With PBEsol+DMFT, we obtain for the (10-10) surface plane of hexagonal CoS (film thickness 8.6 Å) a long-time d-shell moment in the paramagnet (maximum over sites) of 0.333 μ_B, a largest instantaneous d-electron local moment of 1.462 μ_B and a mass enhancement m*/m of 1.560. Calculations on the (100) surface plane of Nd2Fe2O3Se2 (I4/mmm) (film thickness 3.9 Å) with PBEsol+DMFT yield a long-time d-shell moment in the paramagnet (maximum over sites) of 3.780 μ_B and a largest instantaneous d-electron local moment of 3.817 μ_B. With PBEsol+DMFT, we obtain for a neutral Rh-on-Ir antisite (site 2 of 2) in MoIr6Rh (P-6m2) (24-atom cell) a long-time d-shell moment in the paramagnet (maximum over sites) of 0.126 μ_B and a largest instantaneous d-electron local moment of 1.763 μ_B. With PBEsol+DMFT, we obtain for Mo substituting for Cr in CrCo2Ga (Fm-3m) (1 in 8) a long-time d-shell moment in the paramagnet (maximum over sites) of 2.611 μ_B and a largest instantaneous d-electron local moment of 3.079 μ_B.